DFT results

Fe2CeCl8 (C2/m, monoclinic); r2SCAN+U+rVV10; hole effective mass along c: 5.5 m₀; m_h* along b: 29 m₀
AgRh2Hf2 (P4/mbm, tetragonal); r2SCAN meta-GGA; worst-axis ρ_0λ: 20.2 ×10⁻¹⁶ Ω m²